We ran r²SCAN on PbZnCd$_2$SSe$_3$ (space group Pm) and found that its cell volume per atom is 27.8 A^3/atom.
We ran r²SCAN on the Ru-Ir compound RuIr (space group Pmma) and found that its cell volume per atom is 13.8 A^3/atom.
When the Sr-Ca-Pd-Ga compound SrCaPd$_6$Ga (space group Cm) is calculated with r²SCAN, the cell volume per atom is 18.6 A^3/atom.
We ran LDA on ZnGeSbAs (space group I212121) and found that its cell volume per atom is 24.8 A^3/atom.
When Nb$_2$WTiO$_8$ (niobium tungsten titanium oxide) (space group Cmmm) is calculated with r²SCAN+rVV10, the cell volume per atom is 11.3 A^3/atom.
We ran LDA on the W-Ir-Al compound WIr$_2$Al (space group P4/mmm) and found that its cell volume per atom is 13.9 A^3/atom.
We ran PET-OMAD-S (machine-learned potential) on Ti2Rh3 (space group I4/mmm) and found that its cell volume per atom is 14.3 A^3/atom.
We ran PET-OMat-S (machine-learned potential) on Al2Mo4W (space group R3m) and found that its cell volume per atom is 15.7 A^3/atom.
We ran HSE06 on CdHg$_2$SeTe$_2$ (space group C2) and found that its cell volume per atom is 32.7 A^3/atom.
We ran r²SCAN+D3(BJ) on HfTiSnSe$_2$S$_4$ (space group Cm) and found that its cell volume per atom is 22.8 A^3/atom.
When Ba$_2$Ag$_2$SeTeF$_2$ (space group P4mm) is calculated with GGA-PBEsol, the cell volume per atom is 22.9 A^3/atom.
We ran r²SCAN on FrInO$_2$ (francium indium oxide) (space group I$\bar{4}$2d) and found that its cell volume per atom is 21.9 A^3/atom.